First-principles data

orthorhombic perovskite strontium tin oxide [Pnma, #62], sheared by +5.4% between the [001] and [010] axes / GGA-PBEsol / electron effective mass: 0.40 m_e
Co2LaB2 [I4/mmm, #139] / OFR2 / near-Fermi-level density of states (DOS, window half-width ≈ 0.2 eV): 0.436 states/eV per atom
brookite titanium(IV) oxide, +0.75% uniaxial strain parallel to [100] / GGA-PBEsol / hole effective mass (harmonic mean over directions): 1.488 m_e / strain energy per atom: 0.337 meV per atom / σ_uniaxial (tensile > 0): 1.424 GPa [lab value: unstrained TiO2 (anatase, I41/amd): hole mass = 0.8 m_e]
InSiO3 [P-31m, #162], at the lattice parameters of InGeO3 / r²SCAN / θD from elastic constants: 484.2 K
BeAg2SnTe3S [P1] / r²SCAN / energy at which optical absorption first reaches 10 per micrometre: 1.482 eV / R at 589 nm: 24.83 % / refractive index n (λ = 589 nm): 2.597 / k (589 nm): 0.938 / refractive index n (λ = 193 nm): 1.658 / k (193 nm): 1.948
RuTl2Cl2Br4 [C2/m, #12], under biaxial strain of -1.5% in the (010) plane / r²SCAN / near-Fermi-level density of states (DOS, window half-width ≈ 0.2 eV): 0.172 states/eV per atom / near-EF spin polarization: -99.65 % / largest on-site spin moment: 1.502 Bohr magnetons / strain energy per atom: 1.328 meV per atom / average in-plane stress (σxx + σyy)/2 (tensile > 0): -0.406 GPa
GaIr2Fe [Fm-3m, #225], at 6 GPa / GGA-PBEsol / near-Fermi-level density of states (DOS, window half-width ≈ 0.2 eV): 0.724 states/eV per atom / Fermi velocity averaged over the Fermi surface: 2.451 10⁵ m/s / near-EF spin polarization: -68.26 % / Hill-averaged shear modulus GH: 92.96 GPa / Young's modulus (Voigt–Reuss–Hill average): 251.6 GPa / elastic tensor component C11: 352.1 GPa
ordered K1.5Rb1.5H2Cl [C2, #5] / r²SCAN (remark: doubtful) / hole effective mass (harmonic mean over directions): 2.707 m_e
TiCo6Si4 [P-6m2, #187] / MS2 / near-Fermi-level density of states (DOS, window half-width ≈ 0.4 eV): 0.673 states/eV per atom
In2B4PSb5 [Cm, #8] / r²SCAN / near-Fermi-level density of states (DOS, window half-width ≈ 0.4 eV): 0.138 states/eV per atom
CoMo15 [Pm-3m, #221] / EAM (force field) (remark: without LO-TO splitting) / highest Γ-point phonon frequency: 292 1/cm
LiS8 [Cm, #8] / GGA-PBEsol / average volume per atom: 21 Å^3/atom
B2AsBi [R3m], +2% uniaxial strain along [11-20], other dimensions held / LDA (remark: doubtful: the gap is so narrow that the bands may be crossed or inverted) / calculated band gap Eg: 0.1 eV
HgBe3S4 [P-43m, #215] / MS-PBEl / E_form: -0.7 eV/atom
PtRh3Y4 [P4/mmm, #123] / GGA-PBEsol / length of lattice vector a: 4.796 Å / c: 6.827 Å / ρ_calc: 9.087 g/cm³ / mean NN distance: 2.940 Å
SnInCu2Ag2Sc2 [P-4m2, #115] / GGA-PBEsol / frequency of the lowest Γ-point optical mode (negative values denote imaginary frequencies): 28.84 1/cm